Calculated properties

[VASP (PBE, rigid bands)] electron-doped H/Si₁Ge₁Si₂/CH₃ (n = 1.9×10¹³ cm⁻², strain ε = +1%): Stark contribution to the band-gap shift = 82 meV, voltage on the gate = 2.40 V, capacitive equivalent thickness = 1.75 nm
[r2SCAN] ordered Ga₁.₅Al₀.₅O₃ in R3: net spin moment = 0.00 Bohr magnetons per atom